Formula & System & Functional & Remark & Electronic free energy relative to AbC AcB stacking with 3×10¹³ holes per cm² [meV per unit cell] & Electronic free energy relative to AbC AcB stacking with 1×10¹³ holes per cm² [meV per unit cell] & Electronic free energy relative to AbC AcB stacking with 0.3×10¹³ holes per cm² [meV per unit cell] & Electronic free energy relative to AbC AcB stacking with no carriers [meV per unit cell] & Electronic free energy relative to AbC AcB stacking with 0.3×10¹³ electrons per cm² [meV per unit cell] & Electronic free energy relative to AbC AcB stacking with 1×10¹³ electrons per cm² [meV per unit cell] \\
\hline
an antiparallel bilayer of PtSe2 midway between AbC AcB and AbC BaC stacking & sites lettered from the bottom, anions in capitals, doped by two symmetric gates, carriers at 300 K, atoms held fixed & rev-vdW-DF2 & not checked against measurements & 31.73 & 30.94 & 30.58 & 30.42 & 30.33 & 30.13 \\
anti-aligned ZrSe₂ bilayer with a lateral offset midway between those of AbC AcB and AbC BaC stacking & sites lettered from the bottom, anions in capitals, doped by two symmetric gates, carriers at 300 K, atoms held fixed & r2SCAN+rVV10 & not checked against measurements & 12.77 & 13.03 & 13.06 & 13.08 & 13.08 & 13.01 \\